Crystal  Space group  System  Method  Remark  Share of the mode's kinetic energy (on the defect's O)  Share of the mode's kinetic energy (on an O 1.43 Å from the defect's O)
InGaZnO4  P2/m  W on In's site next to interstitial O, Ga and Zn ordered in rows, charge +3, C1 symmetry, local vibrational mode: the only one found about its light atoms, mainly a stretch of O-O  r2SCAN  further local modes may be missing  0.57  0.42